Benchmark for CsCaH3 (Pm-3m)

### Lattice constant a
| source | value | notes |
|---|---|---|
| expt. | 4.617 Å | cubic perovskite, 298 K, XRD |
| LDA | 4.469 Å | calculated |
| PBEsol | 4.537 Å | calculated |